Calculated properties

Q: What does ωB97M-V/SMD//B3LYP-D4 give for the aqueous cleavage of the Si-Cl bond of Si(SiH3)3-Cl (a cluster model of silicon after a halogen's etch) by HF2⁻ (4 further explicit waters, etchant at 1 mol/L, associative path) (remark: this method missed its lab check; the change with temperature is unreliable; rough, as its top isn't a saddle)?
A: The ΔG‡ at 80 °C (maximum rise in G from the reactants or any prior minimum) is 30.0 kJ mol⁻¹ and the log10 of the Eyring rate constant per bond (s⁻¹) at 80 °C and 1 M etchant is 8.4.

Task: estimate the ωB97M-V/SMD//B3LYP-D4 result for hydrolysis of the Ge–Si bond in the SiGe cluster model Ge(SiH3)(OH)2-SiH3 by H2O in aqueous solution (6 further explicit waters, in pure water, direct path with no adduct) (remark: this method missed its lab check; the change with temperature is unreliable; ωB97M-V's barriers for Ge and SiGe are far above those from measured etch rates).
Answer: ΔG‡ at 80 °C (maximum rise in G from the reactants or any prior minimum) 162.6 kJ mol⁻¹, log10 of the pseudo-first-order Eyring rate constant per bond in s⁻¹ at 80 °C in pure water -11.2, ΔG‡ at 160 °C (maximum rise in G from the reactants or any prior minimum) 178.9 kJ mol⁻¹ and log10 of the pseudo-first-order Eyring rate constant per bond in s⁻¹ at 160 °C in pure water -8.6

Task: estimate the ωB97M-V/SMD//B3LYP-D4 result for the aqueous oxidation of the Si-H bond of SiH2(GeH3)-H (a SiGe cluster model) by peracetic acid with HF (3 further explicit waters, etchant at 1 mol/L, its parts already together, multistep oxidation) (remark: this method missed its lab check; the change with temperature is unreliable).
Answer: ΔG‡ at 80 °C (maximum rise in G from the reactants or any prior minimum) 148.6 kJ mol⁻¹ and per-bond log10 TST rate (rate in s⁻¹) for 1 M preassociated etchant at T = 80 °C -9.1

Task: estimate the ωB97M-V/SMD//B3LYP-D4 result for the aqueous oxidation of the Ge-Ge bond of Ge(OH)3-GeH3 (a cluster model of germanium) by H2O2 with HCl (3 further explicit waters, etchant at 1 mol/L, its parts already together, multistep oxidation) (remark: this method missed its lab check; the change with temperature is unreliable; a lower path may exist; ωB97M-V's barriers for Ge and SiGe are far above those from measured etch rates).
Answer: ΔG‡ at 80 °C (maximum rise in G from the reactants or any prior minimum) 120.1 kJ mol⁻¹ and per-bond log10 TST rate (rate in s⁻¹) for 1 M preassociated etchant at T = 80 °C -4.9

Task: estimate the ωB97M-V/SMD//B3LYP-D4 result for OH⁻-mediated ring-opening rupture of the Si-Si bond SiH(OH)-SiH2 in SiH(OH)(SiH2)5 in aqueous solution, a cluster model of a-Si (3 further explicit waters, etchant at 1 mol/L, associative path) (remark: this method missed its lab check; the change with temperature is unreliable).
Answer: ΔG‡ at 80 °C (maximum rise in G from the reactants or any prior minimum) 55.5 kJ mol⁻¹ and log10 of the Eyring rate constant per bond (s⁻¹) at 80 °C and 1 M etchant 4.7

Task: estimate the ωB97M-V/SMD//B3LYP-D4 result for the aqueous oxidation of the Si-Si bond of SiH(OSiH3)2-SiH3 (a cluster model of silicon's native oxide) by ClO⁻ (3 further explicit waters, etchant at 1 mol/L, multistep oxidation) (remark: this method missed its lab check; the change with temperature is unreliable; only the oxidant's O transfer was searched, and its Cl transfer may be much faster).
Answer: ΔG‡ at 80 °C (maximum rise in G from the reactants or any prior minimum) 46.9 kJ mol⁻¹ and log10 of the Eyring rate constant per bond (s⁻¹) at 80 °C and 1 M etchant 5.9

Q: What does ωB97M-V/SMD//B3LYP-D4 give for H3PO4-mediated Si–O bond scission in the SiO2 model cluster Si(OSiH3)F2-OSiH3 in water (1 further explicit water, etchant at 1 mol/L, associative path) (remark: this method missed its lab check; the change with temperature is unreliable)?
A: The ΔG‡ at 80 °C (maximum rise in G from the reactants or any prior minimum) is 67.0 kJ mol⁻¹, the log10 of the Eyring rate constant per bond (s⁻¹) at 80 °C and 1 M etchant is 3.0, the ΔG‡ at 160 °C (maximum rise in G from the reactants or any prior minimum) is 83.5 kJ mol⁻¹ and the log10 of the Eyring rate constant per bond (s⁻¹) at 160 °C and 1 M etchant is 2.9.

Task: estimate the ωB97M-V/SMD//B3LYP-D4 result for rupture of the Al-N linkage in the AlF2(H2O)-NHAl(OH)2(H2O) cluster (a model of AlN) by H2O2 with its O-O bond intact, in water (3 further explicit waters, etchant at 1 mol/L, a path on which the metal first binds the new group) (remark: this method missed its lab check; the change with temperature is unreliable; the metal has fewer neighbors than in many solids, so may react far more easily than its film; the metal may hold too few waters; ωB97M-V's barriers on metals are below measured ones; forms with a further bridge, which can be much lower, were left out).
Answer: ΔG‡ at 80 °C (maximum rise in G from the reactants or any prior minimum) 63.3 kJ mol⁻¹ and log10 of the Eyring rate constant per bond (s⁻¹) at 80 °C and 1 M etchant 3.5